| compound | case | functional | remark | initial-state Zn 1s binding-energy shift (relative to its element's mean in the defect-free film) [eV] | initial-state Zn 1s binding-energy shift (relative to the same atom without the defect) [eV] |
|---|---|---|---|---|---|
| amorphous phase of InGaZnO4 (270 K/ps quench) | Zn atom (bonded to 5 O; 2.17 Å from the defect) at an O vacancy (charge +2; the missing O was bonded to 3 In and 1 Zn; nearest metals In at 1.8 Å, Zn at 2.2 Å, In at 2.4 Å, In at 2.6 Å and Zn at 3.3 Å) | r2SCAN | not checked against measurements; a learned potential made the glass; includes a lasting rearrangement of the glass; without the cell's charged background, about 0.2 eV higher per unit of positive charge; with the core hole its sign may differ | 0.21 | 0.28 |